Computed values

Crystal; Case; Method; Mean Bader charge on Y atoms [e]; Mean Bader charge on Hf atoms [e]; Mean Bader charge on O atoms [e]
Y-doped antipolar orthorhombic Pbca HfO2 with 6.25% Y on the cation sites and 1.56% charge-compensating O vacancies on the O sites; film constrained in plane to the (001) net of the polar phase, biaxially strained by -1%, own lowest-energy orientation, alloy modeled by one Hf30Y2O63 SQS; r2SCAN+rVV10; 2.25; 2.72; -1.37